DFT results

| Formula | Space group | Method | Bader volume averaged over Au sites [Å3] | Bader volume averaged over In sites [Å3] | Bader volume averaged over S sites [Å3] |
|---|---|---|---|---|---|
| AuInS$_2$ | I$\bar{4}$2m | r²SCAN+rVV10 | 26.7 | 17.3 | 28.4 |